DFT results

Cr1 Pd6 Rh1 (P4/mmm) | MS-B86bl (remark: not the ground state; doubtful) | near-Fermi-level density of states (DOS, window half-width ≈ 0.2 eV) 1.248 states/eV per atom | spin polarization near the Fermi level 36.22 % | largest on-site spin moment 3.227 μ_B
In4SiS4 (Cc), +2% uniaxial strain along [010] | evGW0@r²SCAN | calculated lowest direct band-gap energy E_dir 1.096 eV